DFT results

crystal; symmetry; functional; CIELAB lightness; a* value; CIELAB b* (+ yellow, − blue); C* value in CIELAB color space
V2PdPt; Cmmm; r2SCAN; 81; 1; -1; 2
ZrTiCu2Ge4; P4mm; r2SCAN; 79; -1; 3; 3
CoPt3; P-6m2; r2SCAN; 85; 1; 1; 2
Zn5Al7; Pmm2; r2SCAN; 93; -2; -3; 3
Ca2Zn; I4/mcm; r2SCAN; 93; -2; 10; 10
HfAg2Zn9; R-3m; r2SCAN; 80; 2; -1; 2
Pd2Ag2Zn; I4/mmm; r2SCAN; 82; -3; 6; 6
AgCu2TeSe; P21/m; r2SCAN; 53; -8; -14; 16
HfFe4B; P6/mmm; r2SCAN; 81; -1; 5; 5
CeEu2Si4; Immm; r2SCAN; 70; -1; -1; 2
Ni2SbTe; Pbcm; r2SCAN; 81; 1; 20; 20
Ba2Zn3In2; C2/m; r2SCAN; 74; -1; -4; 4
Tb4PdGa12; Im-3m; r2SCAN; 83; 0.00; -2; 2
IrBi4; R-3m; r²SCAN+rVV10; 76; 0.00; 1; 1
CuAmOTe; P4/nmm; r2SCAN; 57; -3; -11; 11
Sr2RhIr3Ge4; P-4m2; r2SCAN; 78; 5; 1; 5
Ca6CuZn5; Cmmm; r2SCAN; 74; 2; -4; 4
Y2PdZn2; C2/m; r2SCAN; 82; 1; 12; 12
Y2Cu2Se; R-3m; r2SCAN; 66; 28; 15; 32
Mg2Ni; I4/mmm; r2SCAN; 80; 1; -2; 2
EuCd; Pm-3m; r2SCAN; 73; 3; -5; 5
Ni12AlAs3; P4/mmm; r2SCAN; 85; -1; 10; 10
Cu3Ag; C2/m; r2SCAN; 86; 3; 8; 9
Y5Sn13; Immm; r2SCAN; 84; 1; 2; 2